Compound & Case & Method & Remark & Result \\
\hline
V_O–2F complex near the o-HfO$_{2}$(100)/a-SiO$_{2}$ interface & d = 0.3 Å from interface 1, in the o-HfO$_{2}$ region & HSE06 & one site in one model; a metastable level; involves a charge at which the stack's own anions bond to each other; this method missed its lab check & transition level above valence band of orthorhombic HfO2 (+2/+1) 1.76 eV \\
H interstitial near the o-HfO$_{2}$(100)/a-Al$_{2}$O$_{3}$ interface & interface 2, 6.3 Å deep in orthorhombic HfO$_{2}$, binds 1 O when in charge state +1 and 2 Hf when in charge state -1 & HSE06 & one site in one model; a metastable level; the H stays a proton, with its electrons on the stack's own atoms; its depth differs with its charge; this method missed its lab check & transition level above valence band of orthorhombic HfO2 (+1/0) 5.69 eV; transition level below conduction band of orthorhombic HfO2 (+1/0) 0.34 eV; transition level above valence band of amorphous Al2O3 (+1/0) 5.13 eV; transition level below conduction band of amorphous Al2O3 (+1/0) 0.31 eV \\